Compound; Space group; System; Method; Quadrupole coupling eQVzz/h of ⁶⁹Ga [MHz]; Net spin on the atom (in its Voronoi cell) [electrons]
wurtzite gallium nitride; P63mc, hexagonal; Rh_Ga defect, charge +1, spin 1/2, about C1 symmetry, nucleus: Ga with 4 N at 1.93 to 1.97 Å, 3.19 Å from the atom with the most spin; PBEsol on HSE06 geometries; 11.2; 0.001
monoclinic gallium oxide; -; Ca_Ga-V_Ga, charge -1, spin 1/2, on the Ga site with 4 O at a mean 1.84 Å and the Ga site with 6 O at a mean 2.00 Å, about C1 symmetry, nucleus: Ga with 4 O at 1.83 to 1.85 Å, 3.96 Å from the atom with the most spin; PBEsol on HSE06 geometries; 16.6; 0.002